First-principles data

Calculations on a (100)-oriented slab of Ba3Al2Sn2 (ca. 11 Å thick, outermost aluminum exchanged for indium) with DFT-HSE06 yield a work function Φ of 3.46 eV.

With SOGGA, we obtain for a 2D form of monoclinic ZrSnS2Te2 (Pm) (5L) (remark: doubtful) a work function Φ of 5.46 eV.

Calculations on the (110) face of orthorhombic AgCuIn2Bi2 (F222) (7.2 Å thick layer) with DFT (LDA) yield a work function Φ of 4.43 eV.

With OFR2, we obtain for the (110) face of tetragonal V8Al (I4/mmm) (18.9 Å thick layer) a work function Φ of 4.73 eV.

With DFT-r2SCAN, we obtain for a (100)-oriented slab of Ca3Mg2Al7 (roughly 14 angstroms thick, using the ordered phase's crystallographic axes, outermost aluminum atoms replaced by cadmium) (remark: doubtful: a label or description may not fit the structure that was computed) a work function Φ of 3.46 eV.

Calculations on the (10-10) face of rhombohedral CaTaN2 (R-3m) (4.5 Å thick layer) with rev-vdW-DF2 yield a work function Φ of 3.19 eV.

With DFT-PBEsol, we obtain for a (10-10)-oriented slab of Cu5Al (approximately 8 Å in thickness, {11-20}-oriented in the parent hexagonal frame, cobalt in place of the outermost copper) a work function Φ of 4.67 eV.

With DFT (LDA), we obtain for the (10-10) face of hexagonal TiCu3Al2 (P63/mmc) (7.1 Å thick layer) a work function Φ of 4.52 eV.

Calculations on the (100) surface of TiBi4 (P4/mcc) (13.9 Å film) with DFT-PBEsol yield a work function Φ of 4.38 eV.

Calculations on the (110) face of cubic LiTaCoGa (F-43m) (4.1 Å thick layer) with DFT-PBEsol yield a work function Φ of 3.38 eV.

Calculations on a (0001)-oriented slab of TiGe2 (slab thickness of about 11 Å) with DFT-PBEsol yield a work function Φ of 4.06 eV.

With rVV10, we obtain for a 2D form of rhombohedral Te2Se (R3m) (4L) (remark: doubtful) a work function Φ of 5.84 eV.

With DFT-HSE06, we obtain for the (101) face of tetragonal Sc4ZrAg (P4/mmm) (9.3 Å thick layer) a work function Φ of 3.20 eV.

With HSE12s, we obtain for the (0001) face of hexagonal Cu3Ge (P63/mmc) (12.5 Å thick layer) a work function Φ of 4.71 eV. As measured, Cu3Ge (ε1 (orthorhombic), Pmmn) has a work function of 4.47 eV (film, epitaxial on c-plane sapphire, twinned, average over surface, KPFM).

With DFT-PBEsol, we obtain for the (001) face of monoclinic Y3Te2S2 (C2/m) (21.5 Å thick layer) a work function Φ of 4.31 eV.

With DFT-HSE06, we obtain for the (10-11) face of trigonal La2Pd6In (P-3m1) (3.9 Å thick layer) a work function Φ of 2.95 eV.

With optPBE-vdW, we obtain for the (110) face of cubic PbNbF6 (Fm-3m) (9.4 Å thick layer) a work function Φ of 3.61 eV.

With SOGGA, we obtain for a 2D form of rhombohedral CrMn3Te8 (R-3m) (2L) a work function Φ of 4.82 eV.

With DFT-r2SCAN, we obtain for a (101) film of CaGe3 (about 13 Å thick, with Si for the outermost Ge) a work function Φ of 4.27 eV.

Calculations on the (101) surface of CaLaCo4As4 (P4/mmm) (11.1 Å film) with DFT-PBEsol yield a work function Φ of 4.52 eV.

With DFT-PBEsol, we obtain for the (010) face of monoclinic Ca2AgCu2 (C2/c) (11.1 Å thick layer) a work function Φ of 3.16 eV.

With DFT-r2SCAN, we obtain for the (110) surface of TiNi4Al5 (P4/mmm) (8.0 Å film) a work function Φ of 4.62 eV.

With DFT-r2SCAN, we obtain for the (100) face of tetragonal MnNi2Zn (I4/mmm) (3.7 Å thick layer) a work function Φ of 4.39 eV.

With r2SCAN+SOC, we obtain for the (100) face of orthorhombic LaPdGa2Si (Imm2) (6.3 Å thick layer) a work function Φ of 3.95 eV.